AlSCl in R3m, +1.6% uniaxial strain along [11-20]
functional: r2SCAN+rVV10
energy relative to the unstrained cell: 1.460 meV/atom
uniaxial stress, positive in tension: 1.317 GPa